DFT results

Ba2Bi2O5 in P21/c; DFT-r2SCAN; optical dielectric constant calculated with r2SCAN 4.76
Ni6GaSi in #123; DFT-r2SCAN; G 109 GPa; E 280 GPa
Nb2WB2 in #127; DFT-r2SCAN; G 205 GPa; E 497 GPa
Sr5NiNb36O96 in #6; DFT-r2SCAN; calculated density 4.97 g/cc; decomposition energy ΔEd (compound minus competing phases) 21 meV/atom; cohesive energy 6.68 eV per atom
LaSiBr in #164; r2SCAN+D4; ΔHf -1.50 eV per atom
YSbSe3 in #11; r2SCAN+rVV10; ΔHf -1.21 eV per atom
LiTa3O8 in P21/c; r2SCAN+rVV10; net spin moment 0.00 μB/atom
(1 1 -3) SrPd3Bi2 surface in #12; DFT-r2SCAN; surface energy per unit area 0.72 J m-2
Al(SO4)(OH) in #15; DFT-r2SCAN; single-particle level of the hole polaron measured from the VBM 2.79 eV; stabilisation energy of the self-trapped hole relative to the delocalised hole 1.131 eV
lanthanum tantalum oxynitride in #69; r2SCAN+rVV10; net spin moment 0.00 μB/atom
(1 0 0) Zn2BeO3 surface in #44; r2SCAN+rVV10; electron affinity (semilocal DFT) 3.86 eV; E_vac − E_VBM (semilocal DFT) 6.15 eV
Ba3RhZn3 in #63, neutral Zn vacancy defect (VZn); DFT-r2SCAN; total magnetic moment change ΔM upon vacancy formation 0.97 μ_B